Computed values

With r2SCAN meta-GGA, we obtain for Hf0.5Zr0.5O2 in the antipolar orthorhombic phase, space group Pbca (No. 61) (clamped to the polar phase's (011) plane at 0% biaxial strain, in its own lowest orientation, one quasi-random Hf16Zr16O64 cell) (remark: not checked against measurements) an energy relative to the polar Pca21 film of -12.3 meV per formula unit.
Calculations on antipolar Pbca-ZrO2 with 6.25% of the host cations replaced by lanthanum and 1.56% of the oxygen sites left vacant to compensate (clamped to the polar phase's (111) plane at 0% biaxial strain, in its own lowest orientation, one quasi-random Zr30La2O63 cell) with DFT-LDA (remark: not checked against measurements) yield an energy relative to the polar Pca21 film of -6.5 meV per formula unit.
With HSE06 on r2SCAN+rVV10 geometries, we obtain for charge-compensated Ga-doped tetragonal ZrO2 (P42/nmc) with Ga on 6.25% of cation sites and vacancies on 1.56% of O sites (clamped to the polar phase's (111) plane at +2% biaxial strain, in its own lowest orientation, one quasi-random Zr30Ga2O63 cell) (remark: the same calculation in r2SCAN+rVV10 missed its lab check; the tetragonal cell is distorted, and is tetragonal only on average) an energy relative to the polar Pca21 film of 0.2 meV per formula unit.
With DFT (PBEsol), we obtain for polar orthorhombic (Pca21) HfO2 with Ti on 12.5% of the cation sites (clamped to the polar phase's (001) plane at -2% biaxial strain, in its own lowest orientation, one quasi-random Hf28Ti4O64 cell) (remark: not checked against measurements) an energy relative to the polar Pca21 film of -18.8 meV per formula unit.
With r2SCAN meta-GGA, we obtain for charge-compensated Be-doped tetragonal ZrO2 (P42/nmc) with Be on 3.12% of cation sites and vacancies on 1.56% of O sites (clamped to the polar phase's (111) plane at +2% biaxial strain, in its own lowest orientation, one quasi-random Zr31BeO63 cell) (remark: the same calculation in r2SCAN+rVV10 missed its lab check; the tetragonal cell is distorted, and is tetragonal only on average) an energy relative to the polar Pca21 film of -10.7 meV per formula unit.
With r2SCAN+rVV10, we obtain for charge-compensated Ba-doped tetragonal Hf0.5Zr0.5O2 (P42/nmc) with Ba on 6.25% of cation sites and vacancies on 3.12% of O sites (clamped to the polar phase's (001) plane at -2% biaxial strain, in its own lowest orientation, one quasi-random Hf15Zr15Ba2O62 cell) (remark: this method missed its lab check; the tetragonal cell is distorted, and is tetragonal only on average) an energy relative to the polar Pca21 film of 3.9 meV per formula unit.
With HSE06 on r2SCAN+rVV10 geometries, we obtain for polar orthorhombic (Pca21) HfO2 with La on 6.25% of the cation sites and Ta on 6.25% of the cation sites (clamped to the polar phase's (001) plane at -2% biaxial strain, in its own lowest orientation, one quasi-random Hf28La2Ta2O64 cell) (remark: not checked against measurements) an energy relative to the polar Pca21 film of -32.0 meV per formula unit.
With DFT-LDA, we obtain for charge-compensated Sr-doped tetragonal Hf0.5Zr0.5O2 (P42/nmc) with Sr on 3.12% of cation sites and vacancies on 1.56% of O sites (clamped to the polar phase's (001) plane at -2% biaxial strain, in its own lowest orientation, one quasi-random Zr16Hf15SrO63 cell) (remark: the same calculation in r2SCAN+rVV10 missed its lab check) an energy relative to the polar Pca21 film of 19.2 meV per formula unit.